{"compound": "InGaZnO4 (amorphous, low density, 4.75 g/cm³)", "system": "In atom (neighbours O at 2.10, 2.12, 2.15, 2.16, 2.23 and 2.56 Å; nearest metal Ga at 3.09 Å; 2.56 Å from the defect) at interstitial H (charge +1; as a hydroxyl; nearest metals Zn at 2.5 Å, In at 2.6 Å, Zn at 2.6 Å, In at 2.8 Å and In at 3.0 Å)", "method": "r2SCAN", "remark": "such values missed their lab check, which had only other elements; a learned potential made the glass", "¹¹⁵In quadrupole coupling C_Q (eQV_zz/h) [MHz]": -188, "quadrupolar asymmetry": 0.37}